[PBEsol, quasi-harmonic to first order] Mo3Nb (Fm-3m, No. 225): orientationally averaged linear TEC α at room temperature (GGA-PBEsol) = 5.1 ×10⁻⁶ K⁻¹, linear thermal expansivity α averaged from 300 K to 1000 K using the PBEsol functional = 5.4 ×10⁻⁶ K⁻¹, Grüneisen γ (PBEsol, 300 K) = 1.57